DFT results

At the r2SCAN+rVV10 level, C15H13BrN2O [P2_1, #4] shows an electron density-of-states effective mass of 6.0 m_e, an effective DOS Nc (T = 300 K) of 3.7e+20 cm⁻³, an energy of the next conduction band above the lowest one of 0.00 eV, a mh* of 7.1 m_e, a DOS effective mass m*_DOS (holes) of 8.8 m_e and an effective density of states in the valence band at 300 K of 6.6e+20 cm⁻³.
According to r2SCAN+rVV10, Ti4OTe9I4 [C2/c, #15] has an electron density-of-states effective mass of 2.8 m_e, an effective DOS Nc (T = 300 K) of 1.2e+20 cm⁻³, an energy of the next conduction band above the lowest one of 0.07 eV, a mh* of 3.7 m_e, a DOS effective mass m*_DOS (holes) of 5.2 m_e and an effective density of states in the valence band at 300 K of 3e+20 cm⁻³.
According to r²SCAN, calcium lanthanum silver sulfide (CaLaAgS3) [Pnma, #62] has an electron density-of-states effective mass of 2.6 m_e, an effective DOS Nc (T = 300 K) of 1.1e+20 cm⁻³, an energy of the next conduction band above the lowest one of 0.00 eV, a mh* of 0.85 m_e, a DOS effective mass m*_DOS (holes) of 0.85 m_e and an effective density of states in the valence band at 300 K of 2e+19 cm⁻³.
At the r2SCAN+U level, Fr2LiCeCl6 [Fm-3m] shows an electron density-of-states effective mass of 22 m_e, an effective DOS Nc (T = 300 K) of 2.7e+21 cm⁻³, a separation between the lowest conduction band and the next one of the same spin of 0.00 eV, a separation between the spin-up and spin-down conduction band minima of 0.86 eV, a DOS effective mass m*_DOS (holes) of 25 m_e and an effective density of states in the valence band at 300 K of 3.1e+21 cm⁻³.
According to r²SCAN, calcium tin sulfide (Ca3Sn2S7) [Pbam, #55] has an electron density-of-states effective mass of 0.22 m_e, an effective DOS Nc (T = 300 K) of 2.6e+18 cm⁻³, an energy of the next conduction band above the lowest one of 1.06 eV, a mh* of 1.0 m_e, a DOS effective mass m*_DOS (holes) of 3.4 m_e and an effective density of states in the valence band at 300 K of 1.6e+20 cm⁻³.
According to r2SCAN+U, In3VO6 [R-3] has an electron density-of-states effective mass of 0.18 m_e, an effective DOS Nc (T = 300 K) of 1.9e+18 cm⁻³, a separation between the lowest conduction band and the next one of the same spin of 1.10 eV, a separation between the spin-up and spin-down conduction band minima of 0.10 eV, a mh* of 3.3 m_e and a DOS effective mass m*_DOS (holes) of 4.0 m_e.
According to r2SCAN+U, Sr6MnIn(BO3)6 [P-1, #2] has an electron density-of-states effective mass of 9.2 m_e, an effective DOS Nc (T = 300 K) of 6.9e+20 cm⁻³, a separation between the lowest conduction band and the next one of the same spin of 2.47 eV, a separation between the spin-up and spin-down conduction band minima of 1.99 eV, a mh* of 16 m_e and a DOS effective mass m*_DOS (holes) of 6.6 m_e.
According to r2SCAN+U, NiP2TeO8 [P2_1/m, #11] has an electron density-of-states effective mass of 22 m_e, an effective DOS Nc (T = 300 K) of 2.6e+21 cm⁻³, a separation between the lowest conduction band and the next one of the same spin of 0.00 eV, a mh* of 6.8 m_e, a DOS effective mass m*_DOS (holes) of 9.7 m_e and an effective density of states in the valence band at 300 K of 7.6e+20 cm⁻³.
According to r2SCAN+rVV10, rubidium potassium plutonium chloride (RbKPuCl6) [P-31c, #163] has an electron density-of-states effective mass of 18 m_e, an effective DOS Nc (T = 300 K) of 2e+21 cm⁻³, a separation between the lowest conduction band and the next one of the same spin of 0.00 eV, a separation between the spin-up and spin-down conduction band minima of 1.02 eV, a mh* of 14 m_e and a DOS effective mass m*_DOS (holes) of 6.3 m_e.
At the r2SCAN+rVV10 level, ruthenium bismuth chloride (RuBi4Cl2) [I4/m, #87] shows an electron density-of-states effective mass of 2.0 m_e, an effective DOS Nc (T = 300 K) of 6.8e+19 cm⁻³, an energy of the next conduction band above the lowest one of 0.30 eV, a mh* of 3.1 m_e, a DOS effective mass m*_DOS (holes) of 6.9 m_e and an effective density of states in the valence band at 300 K of 4.5e+20 cm⁻³.
According to r2SCAN+rVV10, cesium barium lead sulfide (Cs2BaPb2S4) [C2/m, #12] has an electron density-of-states effective mass of 0.77 m_e, an effective DOS Nc (T = 300 K) of 1.7e+19 cm⁻³, an energy of the next conduction band above the lowest one of 0.71 eV, a mh* of 1.3 m_e, a DOS effective mass m*_DOS (holes) of 2.9 m_e and an effective density of states in the valence band at 300 K of 1.2e+20 cm⁻³.
According to r2SCAN+rVV10, PrH2Br [R-3m] has an electron density-of-states effective mass of 3.0 m_e, an effective DOS Nc (T = 300 K) of 1.3e+20 cm⁻³, an energy of the next conduction band above the lowest one of 0.23 eV, a mh* of 0.29 m_e, a DOS effective mass m*_DOS (holes) of 0.75 m_e and an effective density of states in the valence band at 300 K of 1.6e+19 cm⁻³.